Q: What does r2SCAN+U+rVV10 give for NiO2 (Fd-3m)?
A: The minimum energy separation to the next conduction band for states near the CBM is 0.00 eV, the effective electron mass mn* in the direction of lowest mass is 0.92 mₑ, the electron effective mass in the heaviest direction is 0.92 mₑ, the abs(Ec↑ − Ec↓) is 0.00 eV, the vertical energy gap from the conduction band edge to the next band up is 0.08 eV and the smallest energy separation to the next band among states near the valence band maximum is 0.00 eV.